First-principles data

r²SCAN+rVV10 gives the band of the O-H stretch of weakly hydrogen-bonded OH bonded to Si (mixed with the O-H stretch of hydrogen-bonded OH bonded to Si; one mode per cell) at the reacting site before the step O-H* + O-Si(nPr)Cl2* → (O)2Si(nPr)Cl* + HCl (earlier: Si(nPr)Cl3 binds at O-H and loses Cl as HCl) on amorphous SiO2 with 4.1 OH per nm² (1.5 nm² cell) (remark: such values missed their lab check in r2SCAN+rVV10; one small patch, and a learned potential made the glass; rough for a hydrogen-bonded group) an anharmonic wavenumber (Morse estimate) of 3517 cm-1. DFT (r2SCAN) gives the complex formed by Si at the Ga position and In at the Ga position in beta-Ga2O3 in C2/m, monoclinic (charge +1, at a 6-fold site of Ga and a 4-fold site of Ga, C1 symmetry, local vibrational mode: the 3rd highest of 4, mainly a stretch of O-Si) (remark: its lab check passed, but had no case like this) a harmonic wavenumber of 860 cm-1, a harmonic wavenumber (³⁰Si in place of ²⁸Si at the defect's Si) of 851 cm-1 and a harmonic wavenumber (¹⁸O in place of ¹⁶O at an O 1.65 Å from the defect's Si) of 849 cm-1. DD-r²SCAN predicts that the complex formed by Ta at the Hf position and Sn at the Hf position in m-HfO2 (net spin 0 μB at charge -1 and 1 μB at charge -2, in a metastable form at charge -1) (remark: the host also self-traps holes; such values missed their lab check) has a vertical emission energy if radiative (hole capture at charge -2) of 4.41 eV and a vertical photoionization energy (hole release from charge -1) of 6.25 eV. r²SCAN on HSE06 geometries predicts that P on Si's site next to vanadium (V, which isn't a vacancy) on Si's site in 4H-SiC in P63mc (4H polytype, charge 0, spin 1, on the quasi-cubic site of Si and the quasi-cubic site of Si, about C1 symmetry, nucleus: Si with 4 C at 1.85 to 1.90 Å, 3.09 Å from the atom with the most spin) has a net spin on the atom (in its Voronoi cell) of 0.011 electrons. harmonic transition-state theory on optB88-vdW//rev-vdW-DF2 gives the reaction IrCp(CO)2* + O* → IrCp(CO)* + CO2* on Ir(100) (remark: the same calculation in rev-vdW-DF2 missed its lab check on barriers; an adsorbate's ring lies on the surface, and has nearly left its metal; the saddle is only one stage's, and another may be higher; DFT didn't follow the whole path) a log10 of the forward rate constant in s⁻¹ (200 °C, per site at unit coverages) of -7.9, a log10 of the forward rate constant in s⁻¹ (300 °C, per site at unit coverages) of -4.3, a log10 of the forward rate constant in s⁻¹ (400 °C, per site at unit coverages) of -1.7 and a log10 of the backward rate constant in s⁻¹ (300 °C, per site at unit coverages) of 1.1. r²SCAN+rVV10//rev-vdW-DF2 gives the reaction Ni(dmap)2* → Ni(CH3N(CH3)CH2C(CH3)O)(dmap)* + H* on Ni/Si-terminated NiSi(111) precovered with 5.2 Cl per nm² (1.54 nm² cell, dmap: 1-dimethylamino-2-propoxide) (remark: the same calculation in rev-vdW-DF2 missed its lab check on clean surfaces' barriers; the layer rearranges into a higher form than its reference, and a lower one may exist; the search may have missed a lower arrangement of the layer; it binds differently on the clean surface) an energy of the transition state less that on the clean surface, both relative to the gas of 1.83 eV. ωB97M-V/SMD//B3LYP-D4 gives the attack of aqueous HF2⁻ that breaks the Si–Si bond of the Si cluster model SiF3-SiF3 (3 further explicit waters, etchant at 1 mol/L, associative path) (remark: this method missed its lab check) a Gibbs energy of the reactant complex relative to the separated reactants (25 °C) of -27.5 kJ/mol, a Gibbs energy of the first intermediate relative to the separated reactants (adduct, 25 °C) of -61.1 kJ/mol, a Gibbs energy of the second transition state relative to the separated reactants (Si-F forms and 2 H transfers, 25 °C) of -60.3 kJ/mol, a Gibbs energy of the second intermediate relative to the separated reactants (adduct, 25 °C) of -83.1 kJ/mol, a Gibbs energy of the third transition state relative to the separated reactants (Si-Si breaks, 25 °C) of -48.1 kJ/mol and a Gibbs energy of the third intermediate relative to the separated reactants (with the bond broken and a new group on the center, 25 °C) of -60.1 kJ/mol. r²SCAN+rVV10 gives MgCp2 adsorbed on bare GaN(10-10) (coverage 1.01 per nm², intact) (remark: partly dissociated, with a bond stretched by over 18%) a shortest bond from adsorbate C to surface Ga of 2.21 Å, a shortest bond from adsorbate Mg to surface N of 2.09 Å, a largest change in Mg-C bond length on adsorption of 1.600 Å, a largest change in C-C bond length on adsorption of -0.028 Å and a largest change in C-H bond length on adsorption of 0.019 Å.